| Formula | Symmetry | System | measured | Functional | Remark | Result |
|---|---|---|---|---|---|---|
| orthorhombic BiCdNa | Pnma, No. 62 | (0 1 2) facet | - | r2SCAN+rVV10 | - | work function 3.78 eV |
| rhombohedral C60 polymer (carbon) | R-3m, No. 166 | (10-14) facet | C60 (fullerite, Fm-3m): ionisation energy 6.2 eV (UPS) | r2SCAN+rVV10 | - | ionization potential 5.36 eV |
| KYCdSe3 | Cmcm | - | - | HSE06+D3 | - | magnetization M 0.00 μB/atom |
| monoclinic Ga4Mg2Y | C2/c, No. 15 | - | - | r2SCAN | - | bulk elastic modulus 65 GPa |
| Pb3TiO5 | P1 | - | - | r2SCAN | - | shear modulus 13 GPa; E 33 GPa |
| rhombohedral Br6Cs4Sr | R-3c, No. 167 | - | - | r2SCAN+rVV10 | - | magnetization M 0.00 μB/atom |
| cubic OTi3Zn2 | P4132, No. 213 | - | - | r2SCAN+rVV10 | - | bulk elastic modulus 155 GPa |
| Ag3GeO4 | P-43n | - | - | r2SCAN | - | bulk elastic modulus 103 GPa |
| Hf3ZrO8 | P1 | - | - | r2SCAN | - | atomic volume 11.2 Å³/atom |
| orthorhombic AsNSc3 | Cmcm, No. 63 | - | - | r2SCAN | - | ΔH_f -1.50 eV/atom |
| rhombohedral Cu3Te3Y | R-3, No. 148 | - | Cu3Te3Y (trigonal, P-3): band gap 0.72 eV (thermal gap from conductivity) | HSE06 | - | calculated band gap E_g 1.25 eV |
| Ag4HgGe2S7 | Cc | (010) surface | - | r2SCAN+rVV10 | - | specific surface energy 0.53 J/m2 |
| Ta2NbAu2 | I4/mmm | - | - | r2SCAN | - | theoretical density 16.03 g cm⁻³; ΔE vs. competing phases -1 meV per atom; cohesive energy per atom 6.02 eV/atom; electronic density of states at the Fermi level N(E_F) 0.63 per eV per atom |
| wolframite-type zinc molybdate | - | - | ZnMoO4 (P-1): density 4.34 g/cm³ | r2SCAN | - | theoretical density 5.72 g cm⁻³; ΔE vs. competing phases -26 meV per atom; cohesive energy per atom 5.06 eV/atom |
| cubic RhTa3 | Pm-3n, No. 223 | (1 1 1) facet | - | PBEsol | - | work function 3.99 eV |
| Bi2TiO5 | Cmc21 | - | - | r2SCAN+rVV10 | - | bulk elastic modulus 54 GPa |
| CrTa11N12 | C2 | - | - | r2SCAN | - | magnetization M 0.05 μB/atom |
| cubic PtSiSn | F-43m, No. 216 | - | - | r2SCAN | - | theoretical density 9.69 g cm⁻³; ΔE vs. competing phases 171 meV per atom; cohesive energy per atom 4.82 eV/atom; electronic density of states at the Fermi level N(E_F) 0.30 per eV per atom |
| hexagonal Fe3GeTa2 | P63/mmc, No. 194 | - | - | r2SCAN+rVV10 | - | magnetization M 0.00 μB/atom |
| tetragonal BST50 | P4/mmm, No. 123 | - | - | HSE06 | - | minimum direct CB1–CB2 splitting near the CBM (HSE06, up to 5 eV) 0.00 eV |
| orthorhombic strontium peroxide | Immm, No. 71 | - | SrO2 (tetragonal, I4/mmm): density 4.78 g/cm³ (298 K) | r2SCAN | - | theoretical density 4.35 g cm⁻³; ΔE vs. competing phases 23 meV per atom; cohesive energy per atom 4.55 eV/atom |
| triclinic strontium plumbate | P-1, No. 2 | - | SrPbO3 (perovskite, Pnma): density 7.828 g/cm³ (from unit-cell volume) | r2SCAN | - | theoretical density 6.93 g cm⁻³; ΔE vs. competing phases 112 meV per atom; cohesive energy per atom 4.45 eV/atom |
| orthorhombic copper(I) dicyanamide | Cmcm, No. 63 | (0 1 0) facet | - | r2SCAN+rVV10 | - | specific surface energy 0.21 J/m2 |
| orthorhombic Co3Pd5 | Cmmm, No. 65 | - | - | r2SCAN | - | average energy of a set of vacancies 1.25 eV |
| Ta5Mo4Fe | R-3m | - | - | r2SCAN | - | atomic volume 16.2 Å³/atom |
| triclinic F48Mn23Sr | P1, No. 1 | - | - | r2SCAN+U | - | ΔH_f -3.00 eV/atom |
| hexagonal Co3Ir | P-6m2, No. 187 | - | - | r2SCAN | - | magnetization M 1.52 μB/atom |
| tetragonal La4OSn2 | I4/mmm, No. 139 | - | - | r2SCAN | - | ΔH_f -1.49 eV/atom |
| tetragonal Cu16Fe7MnSe32Sn8 | I-42m, No. 121 | - | - | r2SCAN | - | theoretical density 5.55 g cm⁻³; ΔE vs. competing phases 25 meV per atom; cohesive energy per atom 3.58 eV/atom; electronic density of states at the Fermi level N(E_F) 0.00 per eV per atom |
| triclinic CuNb18O36Ti5 | P1, No. 1 | - | - | r2SCAN+U | - | ΔH_f -2.74 eV/atom |
| Al5La3O12 garnet | - | - | - | HSE06 | - | calculated band gap E_g 5.24 eV |
| RuTaO4 | Cmmm | - | - | r2SCAN | the magnetic order is undecided | maximum atomic magnetic moment μ_max 0.65 μB; saturation magnetic polarisation J_s 0.00 T; absolute spin polarisation at the Fermi level 0.00 %; energetic preference for ferromagnetism over the lowest-lying alternative ordering 0.0 meV per magnetic atom |